First-principles data

Formula; Space group; Theory; Volume per atom [Å³/atom]
calcium zinc cadmium silicide (Ca8Zn3CdSi4); #221; r2SCAN meta-GGA; 23.9